Simulation summary

Li3NaK8P4 (Imm2) | HSE (remark: doubtful: it includes the strain energy of another functional's geometry) | energy of mixing from K2NaP and K2LiP in the P63/mmc structure 6.713 meV/atom